First-principles data

Formula & Symmetry & Functional & Magnetic moment per atom [μB/atom] \\
\hline
ScCoAl & Amm2, orthorhombic & r2SCAN & 0.0 \\